Simulation summary

At the a collision-limit estimate on PBE0-D3(BJ) with Lindemann falloff level, the gas-phase reaction TaI4 → TaI3 + I (remark: not checked against measurements) shows a log10 of the upper limit to the rate constant in s⁻¹ at 300 °C in 100 Pa of N₂ of -11.2.